Computed values

At the PBEsol level, a Co3Al(11-20) slab [P-6m2, No. 187] (film thickness 6.4 Å) shows a mean distance to the nearest neighbour of 2.365 Å, a distance between the film's outermost nuclei of 5.693 Å and a shortest distance between two atoms of 2.306 Å. At the r2SCAN level, a neutral titanium vacancy (VTi) in TiW2 [I4/mmm, No. 139] (27 atoms per supercell) shows a density of states within about 0.4 eV of the Fermi level of 0.933 states/eV per atom. At the vdW-DF2 level, C40 titanium disilicide shows a density of states within about 0.2 eV of the Fermi level of 0.433 states/eV per atom. According to HSE06, the (001) surface of InGaTe3 [P21/c] (22.1 Å film) has a computed smallest direct gap of 1.553 eV. According to r2SCAN+rVV10, Sc2NO [C2/c, No. 15] has a density of states within about 0.4 eV of the Fermi level of 0.257 states/eV per atom. According to PET-OMAD-S+D3(BJ) (machine-learned potential), BaBiAgSSe2 [Cmcm, No. 63] has an elastic Debye temperature of 219.1 K. According to PBEsol, Sn4Ge3C [Cm, No. 8] has a density of states within about 0.4 eV of the Fermi level of 0.146 states/eV per atom. According to WC, the (110) surface of ReGaSi [P4/nmm] (4.5 Å film) has a computed band gap of 0.00 eV.